Computed values

| crystal | system | method | remark | result |
|---|---|---|---|---|
| amorphous In-Zn oxide (In:Zn = 1:5) | Zn atom (with a share of the trapped electrons; neighbours O at 1.98, 2.00 and 2.13 Å; nearest metal Zn at 2.56 Å; 1.74 Å from the defect) at an O vacancy (charge 0; the missing O was bonded to 4 Zn; nearest metals Zn at 1.7 Å, Zn at 1.9 Å, Zn at 2.1 Å, Zn at 2.8 Å and Zn at 2.9 Å) | HSE06 on r2SCAN geometries | such values missed their lab check; a learned potential made the glass; it may ionize in a larger cell | quadrupole coupling C_Q of ⁶⁷Zn 11.0 MHz; field-gradient asymmetry η 0.12 |
| non-crystalline InGaZnO$_4$ formed by cooling at 3 kelvin per picosecond | Zn atom (bonded to 4 O; 3.35 Å from the defect) at an O vacancy holding one H (charge +1; as H on metal; the missing O was bonded to 2 In and 1 Zn; nearest metals Zn at 2.1 Å, In at 2.1 Å, In at 2.1 Å, Ga at 3.0 Å and Zn at 3.5 Å) | r2SCAN | such values missed their lab check; a learned potential made the glass | quadrupole coupling C_Q of ⁶⁷Zn -22.9 MHz; field-gradient asymmetry η 0.79 |
| amorphous Ga-Zn oxide (Ga:Zn = 1:1) | Zn atom (with a share of the trapped electrons; neighbours O at 2.00, 2.01 and 2.06 Å; nearest metal Ga at 2.56 Å; 1.79 Å from the defect) at an O vacancy (charge 0; the missing O was bonded to 1 Ga and 3 Zn; nearest metals Zn at 1.5 Å, Ga at 1.7 Å, Zn at 1.8 Å, Zn at 2.5 Å and Ga at 3.3 Å) | r2SCAN | such values missed their lab check; a learned potential made the glass; the sign means little, as η is near 1 | quadrupole coupling C_Q of ⁶⁷Zn 15.4 MHz; field-gradient asymmetry η 0.92 |
| a-InZnO (In:Zn = 2:1) | Zn atom (bonded to 4 O; 3.45 Å from the defect) at an O vacancy (charge +2; the missing O was bonded to 3 In; nearest metals In at 2.2 Å, In at 2.4 Å, In at 2.6 Å, In at 3.2 Å and Zn at 3.3 Å) | LAK on r2SCAN geometries | such values missed their lab check; a learned potential made the glass | quadrupole coupling C_Q of ⁶⁷Zn 27.5 MHz |
| a-InZnO (In:Zn = 1:1) | Zn atom (bonded to 4 O; 2.23 Å from the defect) at an O vacancy (charge +2; the missing O was bonded to 1 In and 3 Zn; nearest metals Zn at 1.9 Å, In at 2.1 Å, Zn at 2.2 Å, Zn at 3.1 Å and Zn at 3.2 Å) | LAK on r2SCAN geometries | such values missed their lab check; a learned potential made the glass | quadrupole coupling C_Q of ⁶⁷Zn 32.0 MHz |
| a-InZnO (In:Zn = 1:3) | Zn atom (bonded to 4 O at 1.92 to 2.10 Å), defect-free, melt-quenched sample 1 | r2SCAN | such values missed their lab check; a learned potential made the glass | quadrupole coupling C_Q of ⁶⁷Zn 35.9 MHz; field-gradient asymmetry η 0.44 |
| amorphous In-Ga-Zn-O (In:Ga:Zn = 2:1:3) | Zn atom (bonded to 5 O; to 6 O without the defect; 2.62 Å from the defect) at an O vacancy (charge 0; the missing O was bonded to 1 In, 1 Ga and 2 Zn; nearest metals Ga at 1.7 Å, In at 1.9 Å, Zn at 2.0 Å, Zn at 2.6 Å and Ga at 2.8 Å) | r2SCAN | such values missed their lab check; a learned potential made the glass; it may ionize in a larger cell | quadrupole coupling C_Q of ⁶⁷Zn 20.4 MHz; field-gradient asymmetry η 0.12 |
| amorphous In-Ga-Zn-O (In:Ga:Zn = 1:1:4) | Zn atom (bonded to 4 O at 1.90 to 2.09 Å), defect-free, melt-quenched sample 1 | r2SCAN with semicore states | such values missed their lab check; a learned potential made the glass; the sign means little, as η is near 1 | quadrupole coupling C_Q of ⁶⁷Zn -22.3 MHz |
| amorphous In-Ga-Zn oxide (In:Ga:Zn = 5:1:6) | Zn atom (bonded to 5 O; to 4 O without the defect; 2.28 Å from the defect) at interstitial H (charge +1; as a hydroxyl; nearest metals Zn at 2.3 Å, In at 2.4 Å, In at 2.5 Å, Zn at 2.6 Å and In at 3.0 Å) | r2SCAN | such values missed their lab check; a learned potential made the glass | quadrupole coupling C_Q of ⁶⁷Zn 21.4 MHz; field-gradient asymmetry η 0.23 |
| amorphous In-Ga-Zn-O (In:Ga:Zn = 3:1:2) | Zn atom (bonded to 4 O; 3.67 Å from the defect) at interstitial H (charge -1; as H on metal; nearest metals In at 1.8 Å, In at 2.0 Å, In at 2.8 Å, In at 3.0 Å and In at 3.4 Å) | HSE06 on r2SCAN geometries | such values missed their lab check; a learned potential made the glass; usually not the lowest form at this charge; includes a lasting rearrangement of the glass; the sign means little, as η is near 1 | quadrupole coupling C_Q of ⁶⁷Zn 11.0 MHz |
| amorphous In-Ga-Zn-O (In:Ga:Zn = 2:1:1) | Zn atom (bonded to 4 O; 3.32 Å from the defect) at interstitial H (charge -1; as H on metal; nearest metals Zn at 1.6 Å, Ga at 1.8 Å, In at 3.0 Å, In at 3.2 Å and Zn at 3.3 Å) | HSE06 on r2SCAN geometries | such values missed their lab check; a learned potential made the glass; usually not the lowest form at this charge | quadrupole coupling C_Q of ⁶⁷Zn -19.0 MHz |
| amorphous In-Ga-Zn oxide (In:Ga:Zn = 1:3:6) | Zn atom (bonded to 4 O at 1.94 to 2.09 Å), defect-free, quenched sample 4 | HSE06 on r2SCAN geometries | such values missed their lab check; a learned potential made the glass | quadrupole coupling C_Q of ⁶⁷Zn 16.7 MHz |
| a-GaZnO (Ga:Zn = 1:5) | Zn atom (bonded to 4 O; 3.51 Å from the defect) at an O vacancy (charge +2; the missing O was bonded to 1 Ga and 3 Zn; nearest metals Zn at 2.3 Å, Zn at 2.4 Å, Ga at 2.7 Å, Zn at 2.7 Å and Zn at 3.2 Å) | HSE06 on r2SCAN geometries | such values missed their lab check; a learned potential made the glass | quadrupole coupling C_Q of ⁶⁷Zn 11.9 MHz |
| amorphous In-Ga-Zn-O (In:Ga:Zn = 1:3:2) | Zn atom (bonded to 4 O; 3.59 Å from the defect) at an O vacancy holding one H (charge -1; as H on metal; the missing O was bonded to 3 Ga; nearest metals Ga at 1.6 Å, Ga at 1.8 Å, Ga at 2.1 Å, Ga at 3.4 Å and Ga at 3.6 Å) | HSE06 on r2SCAN geometries | such values missed their lab check; a learned potential made the glass; metals trap two of the electrons, and in HSE06 such forms are almost never as stable as charge +1; the sign means little, as η is near 1 | quadrupole coupling C_Q of ⁶⁷Zn -27.4 MHz |
| a-GaZnO (Ga:Zn = 2:1) | Zn atom (bonded to 4 O; 3.00 Å from the defect) at an O vacancy (charge +2; the missing O was bonded to 3 Ga; nearest metals Ga at 2.4 Å, Ga at 2.5 Å, Ga at 2.6 Å, Ga at 2.8 Å and Zn at 3.0 Å) | LAK on r2SCAN geometries | such values missed their lab check; a learned potential made the glass; includes a lasting rearrangement of the glass | quadrupole coupling C_Q of ⁶⁷Zn -18.7 MHz |
| amorphous In-Ga-Zn-O (In:Ga:Zn = 5:1:3) | Zn atom (bonded to 4 O; 3.84 Å from the defect) at an O vacancy (charge 0; the missing O was bonded to 4 In; nearest metals In at 1.8 Å, In at 2.2 Å, In at 2.3 Å, In at 2.5 Å and In at 3.7 Å) | r2SCAN | such values missed their lab check; a learned potential made the glass | quadrupole coupling C_Q of ⁶⁷Zn 23.3 MHz; field-gradient asymmetry η 0.54 |